First-principles data

TiN(100) (clean surface), inhibitor layer of diethyl sulfide (bound by Et2S → C2H5S* + C2H5*), 1.78 nm² periodic slab model
functional: rev-vdW-DF2//r2SCAN+rVV10
remark: r2SCAN+rVV10 missed its lab check on layers' densities and losses; its electronic state is in doubt
differential adsorption reaction energy per molecule, 2.2 → 2.8 molecules/nm² (negative = exothermic): -0.15 eV

(0001) face of α-quartz (SiO₂) carrying 9.7 geminal silanol groups per square nanometre, ordered monolayer of the aminosilane C16H37NSi (O-H* + R-SiMe2(NMe2) → O-SiMe2R* + HNMe2, R = dodecyl)
functional: BEEF-vdW on rev-vdW-DF2 geometries
remark: not checked against measurements; a small difference, which magnifies errors
grafting energy per additional molecule between grafting densities of 1.95 and 2.44 nm⁻² (negative = favourable): -0.8 eV
grafting energy per additional molecule between grafting densities of 2.44 and 3.25 nm⁻² (negative = favourable): 1.0 eV

H-terminated Si(100)-(2×1) (one H per dimer atom), ordered monolayer of the alkyne C12H5F17 (Si-H* + R-C≡CH → Si-CH=CHR*, R = 1H,1H,2H,2H-perfluorodecyl)
functional: rev-vdW-DF2
remark: not checked against measurements; a small difference, which magnifies errors
grafting energy per additional molecule between grafting densities of 2.26 and 3.38 nm⁻² (negative = favourable): -2.7 eV

pristine Ir(111), ordered monolayer of the thiol C4H10S (R-SH → RS* + ½ H2, R = butyl)
functional: rev-vdW-DF2
remark: not checked against measurements; a thicker slab probably binds a little more strongly; a small difference, which magnifies errors
grafting energy per additional molecule between grafting densities of 3.93 and 4.49 nm⁻² (negative = favourable): -1.6 eV
grafting energy per additional molecule between grafting densities of 4.49 and 5.24 nm⁻² (negative = favourable): -1.3 eV